LDA on r2SCAN+rVV10 geometries run on free-standing (210)-cut slab of Pbca TiO2 (brookite) containing 4 layers of metal atoms, indexed on a 9.2 × 5.4 × 5.1 Å cell, with 4 H2O taken up on each face per 73 Å² cell (remark: not checked against measurements; sensitive to the arrangement of H) finished: magnitude of the vacuum potential step across the slab = 0.39 eV